tetragonal Al$_2$ZnPtSr (I4mm) was studied in PBEsol, where its lowest optical phonon frequency at Γ (imaginary shown as negative) equals 91.68 cm⁻¹.
MgCd2Te3 (Cmc21) (-2.25% uniaxial strain along [001], other dimensions held) was studied in r2SCAN, where its lowest optical phonon frequency at Γ (imaginary shown as negative) equals 28.83 cm⁻¹, its average high-frequency dielectric constant equals 6.338 and its long-wavelength index of refraction (isotropic average) equals 2.518.
Within r2SCAN, tetragonal Sc$_2$Sr$_2$O$_5$ (P4/mmm) is found to have a lowest optical phonon frequency at Γ (imaginary shown as negative) of -30.13 cm⁻¹, an average high-frequency dielectric constant of 3.926, a long-wavelength index of refraction (isotropic average) of 1.982 and a birefringence n$_∥$ − n$_⊥$ relative to the optic axis of -0.046.
AsNa₂S₄Sc (No. 10) was studied in MACE-MPA-0 (machine-learned potential), where its lowest optical phonon frequency at Γ (imaginary shown as negative) equals -82.18 cm⁻¹.
CaGe₂YZn₂ (No. 164) was studied in HSE06, where its lowest optical phonon frequency at Γ (imaginary shown as negative) equals 81.38 cm⁻¹.
Within r2SCAN, trigonal PbMg$_2$S$_3$ (P$\bar{3}$m1) is found to have a lowest optical phonon frequency at Γ (imaginary shown as negative) of 68.32 cm⁻¹, a κ$_l$,avg (300 K) of 2.220 W/m·K, a lattice thermal conductivity perpendicular to the c axis at room temperature of 2.328 W/m·K, a κ$_{ph}$ ∥ c at room temperature of 2.005 W/m·K and a mean κ$_{lat}$ of the monoisotopic crystal at room temperature of 2.233 W/m·K.
BeZn5SSe5 (Pm) was studied in r2SCAN, where its lowest optical phonon frequency at Γ (imaginary shown as negative) equals 51.76 cm⁻¹, its average high-frequency dielectric constant equals 6.103 and its long-wavelength index of refraction (isotropic average) equals 2.470.
monoclinic HgCu$_2$SiSeS$_2$Te (Cm) (-1.5% uniaxial strain along [100]) was studied in r2SCAN, where its lowest optical phonon frequency at Γ (imaginary shown as negative) equals 20.05 cm⁻¹.
Within rVV10, monoclinic TaZr$_2$Se$_4$Te$_2$ (C2/m) is found to have a lowest optical phonon frequency at Γ (imaginary shown as negative) of 54.68 cm⁻¹.
hexagonal Co$_3$YB$_2$ (P6/mmm) was studied in PBEsol, where its lowest optical phonon frequency at Γ (imaginary shown as negative) equals 165.5 cm⁻¹.
Within HSE12s, MnCo2Sn (Fm-3m) (+3.38% shear strain between [110] and [001]) (remark: doubtful) is found to have a lowest optical phonon frequency at Γ (imaginary shown as negative) of 148.1 cm⁻¹.
Within PBEsol, trigonal Al$_3$P$_2$Sb (P3m1) (-0.8% uniaxial strain along [11-20]) is found to have a lowest optical phonon frequency at Γ (imaginary shown as negative) of 57.08 cm⁻¹, a κ$_l$,avg (300 K) of 25.13 W/m·K, a lattice thermal conductivity perpendicular to the c axis at room temperature of 30.56 W/m·K, a κ$_{ph}$ ∥ c at room temperature of 14.26 W/m·K and a mean κ$_{lat}$ of the monoisotopic crystal at room temperature of 25.38 W/m·K.